At the r2SCAN+rVV10 level, CsBiIn2Cl6 (R3) shows an energy above the convex hull of 160 meV/atom, a crystal binding energy relative to isolated atoms of 2.98 eV per atom, a density ρ of 3.88 g/cm³ and a ΔHf (incl. SOC) of -1.288 eV per atom.
At the DFT (r2SCAN) level, Pu2Ir3Al (R-3m) shows a Fermi-level DOS projected onto Pu 6d orbitals (per eV per Pu atom) of 0.30, a Fermi-level DOS projected onto Pu 5f orbitals (per eV per Pu atom) of 1.68, a Fermi-level DOS projected onto Ir 5d orbitals (per eV per Ir atom) of 0.37 and a Fermi-level DOS projected onto Al 3p orbitals (per eV per Al atom) of 0.20.
At the hybrid DFT (HSE06) level, Ag5BiF8 (I-4) shows a calculated Eg (direct) of 3.63 eV, a calculated band gap including spin-orbit coupling of 3.36 eV and a calculated minimum vertical band gap in the presence of SOC of 3.59 eV.
According to r2SCAN + SOC, NaMgSbCl6 (P-31c) has a spin splitting of the valence band of 0.00 meV, a VB spin-splitting coefficient α of 0.00 eV Å, a conduction-band spin splitting of 0.00 meV and a SOC-induced spin-splitting parameter α (conduction band) of 0.00 eV Å.